Compound & Case & Method & Bond length O-C [Å] & Bond length O-Ti [Å] & Height above the adsorbate-free surface's top heavy atom [Å] \\
\hline
clean (111) surface of iridium & O atom (bonded to C and Ti) of intact adsorbed Ti(OiPr)4, surface coverage 0.63 nm⁻² & r²SCAN+rVV10 & 1.42 & 1.79 & 4.4 \\